Simulation summary

Q: What does HSE06 (relaxed in HSE06) give for hydrogen interstitial defect in a-In-Si-O, In/Si = 5/1 (mean over sites) (remark: a learned potential made the glass; not checked against measurements; the RPA puts such levels lower in energy)?
A: The transition level below conduction band (+1/-1, counting only the hydride at -1) is -1.04 eV.

Q: What does DD-PBE0 on HSE06 geometries give for Ru on Al's site in wurtzite AlN (space group P63mc) (charge 0, spin 1/2, about C1 symmetry, nucleus: Ru with 4 N at 2.01 to 2.10 Å, part of the defect and with the most spin)?
A: The net spin on the atom (in its Voronoi cell) is 0.695 electrons.

Task: estimate the HSE result for F<sub>O</sub>-Y<sub>Hf</sub> in monoclinic HfO<sub>2</sub> (space group P2<sub>1</sub>/c) (charge +1, spin 1/2, on the O site with 3 Hf at a mean 2.08 Å, about C1 symmetry, nucleus: O with 2 Hf at 2.13 to 2.15 Å and 1 Y at 2.40 Å, with the most spin).
Answer: isotropic ¹⁷O hyperfine coupling a -47.1 MHz, axial ¹⁷O hyperfine coupling b (A∥ = a + 2b) -112 MHz, quadrupole coupling eQVzz/h of ¹⁷O -13.4 MHz, field-gradient asymmetry η 0.28, net spin on the atom (in its Voronoi cell) 0.748 electrons and net s spin on the atom (in its PAW sphere) 0.011 electrons

Q: What does r2SCAN+rVV10 give for NH<sub>2</sub>-functionalized reconstructed α-cristobalite SiO<sub>2</sub>(101) after adsorbing 4.9 HCl per square nanometre (1.63 nm² cell) (remark: from a provisional projection; the surface is metastable, as it has a lower form)?
A: The mean ICOHP of the intact back bonds to O before the modification (surface Si bonded to 1 Cl of the added atoms) is -8.87 eV and the mean ICOHP of the intact back bonds to O after the modification (surface Si bonded to 1 Cl of the added atoms) is -8.96 eV.